Simulation summary

At the r2SCAN level, tetragonal NbHfSr₂O₆ [P4/mmm] (under an applied pressure of 9 GPa) shows an electronic density of states near the Fermi level (within about 0.2 eV) of 0.212 states/eV per atom.
At the PBEsol level, trigonal Ga₅BP₆ [P3m1] shows a formation energy from the elements of -0.28 eV/atom.
According to vdW-DF-cx, hexagonal ordered In₀.₅Ga₀.₅S [P6̄m2] has a lowest q = 0 optical phonon frequency ν_opt (minus sign if imaginary) of 19.05 cm-1.
At the RPBE level, orthorhombic AlGa₂P₃ [Cmc2₁] (ordered, space group Cmc21, 56% unlike pairs) (remark: doubtful: it includes the strain energy of another functional's geometry) shows a ΔE relative to the Cmc21 ordered structure (44% unlike pairs) of 0.558 meV per atom.